DFT results

Within DFT-r2SCAN, In2GaP3 in I-4m2 is found to have a bulk modulus of 74 GPa.
the Fe-Co compound Fe13Co2 in C2/m, no. 12 was studied in Meep, on r2SCAN, where its wire-grid extinction ratio at 193 nm equals 6.3 dB and its wire-grid transmittance at 193 nm equals 21 %.
Within DFT-r2SCAN, calcium bismuth fluoride (Ca2BiF) in P4/nmm, no. 129 is found to have a volume of 26.0 Å³ per atom.
Within DFT-r2SCAN, the Li-Cu-In compound Li2CuIn in F-43m, no. 216 is found to have a volume of 15.5 Å³ per atom.
Within DFT-r2SCAN, niobium chromium silicide (NbCrSi) in P-62m, no. 189 is found to have a volume of 14.7 Å³ per atom.
Within DFT-PBEsol, Sc4Sb3S in Cmmm, no. 65 is found to have a shear modulus of 44 GPa and a Young's modulus of 112 GPa.
Within DFT-r2SCAN, Th2N2Te in I4/mmm, no. 139 is found to have a bulk modulus of 84 GPa.
magnesium molybdenum oxide (Mg3MoO6) in R3, no. 146 was studied in DFT-r2SCAN, where its density equals 4.20 g/cm³, its energy above competing phases equals 44 meV/atom and its cohesive energy equals 5.42 eV/atom.
the Y-Ni-In compound YNiIn2 in Cmcm, no. 63 was studied in linear response in r2SCAN, where its electron-phonon coupling λ equals 0.25.
Within r2SCAN, with independent particles, the Ba-Cu-Ga compound Ba2CuGa in R3m, no. 160 (gap: HSE06, wavelength: 365, period: 100, width: 30, height: 150) is found to have a film's refractive index n at 365 nm of 1.54 and a film's extinction coefficient k at 365 nm of 1.34.
Within DFT-PBEsol, molybdenum germanide (Mo5Ge3) in I4/mcm, no. 140 is found to have a density of 9.79 g/cm³, an energy above competing phases of 41 meV/atom and a states at Fermi level of 0.56 per eV per atom.
InSc2C MAX phase was studied in DFT-r2SCAN, where its volume equals 18.6 Å³ per atom.
Within r2SCAN+rVV10, Zn4CdTe4S in I-4, no. 82 is found to have a density of 5.60 g/cm³, an energy above competing phases of 34 meV/atom and a cohesive energy of 2.70 eV/atom.
marcasite-type ruthenium diantimonide was studied in DFT-r2SCAN, where its bulk modulus equals 126 GPa.
Within derived from AMSET without the carriers' screening of phonons (r2SCAN's bands fitted to HSE06's, with spin-orbit coupling), and from the phonons' Boltzmann equation (r2SCAN), LuSnSbO6 in P312 is found to have a peak figure of merit with electrons at 900 K for the lattice scaled from 300 K of 0.0398.
Within DFT-r2SCAN, Ti2Na2As2O in I4/mmm, no. 139 is found to have a magnetic moment of 0.00 μB per atom.
lithium tin selenide (Li4SnSe4) in Pnma, no. 62 was studied in r2SCAN+rVV10, where its static dielectric constant equals 10.0.
silver magnesium indium selenide (AgMgInSe3) in Cm, no. 8 was studied in MPB, on r2SCAN+rVV10 with the gap of HSE06, where its least pitch of two waveguides at 1550 nm equals 1603 nm.
wolframite indium tantalate in P2/c, no. 13 was studied in DFT-r2SCAN, where its formation energy equals -2.63 eV per atom.
Within vdW-DF3-opt2, titanium telluride (TiTe5) in Cmcm, no. 63 is found to have a volume of 31.2 Å³ per atom.
Within DFT-r2SCAN, zinc indium aluminum oxide (Zn3InAlO6) in R3m, no. 160 is found to have a density of 5.73 g/cm³, an energy above competing phases of 33 meV/atom and a cohesive energy of 4.55 eV/atom.
the Hf-Pt compound Hf2Pt3 in Cmcm, no. 63 was studied in r2SCAN+rVV10, where its width of the hyperbolic range of photon energy equals 0.00 eV, its chroma C* equals 4, its lightness L* equals 67, its redness a* equals -2, its yellowness b* equals -3 and its least plasma energy over polarisations equals 3.91 eV.
AlZnAsSe in R3m, no. 160 was studied in DFT-r2SCAN, where its theoretical least direct gap equals 2.00 eV.
the Zn2SiSe4 (100) surface in I-42m, no. 121 was studied in r2SCAN+rVV10, where its surface energy equals 0.52 J/m².